DFT-HSE06 predicts that the (100) surface of YbMgGe (Pnma) (10.8 Å film) (remark: doubtful: this k-mesh is coarse for a metal) has a vacuum work function of 1.98 eV.
r²SCAN+D3(BJ)-ATM gives the (10-10) Ti6N2O surface (P-31m, No. 162) (d_slab = 4.5 Å) a vacuum work function of 3.31 eV.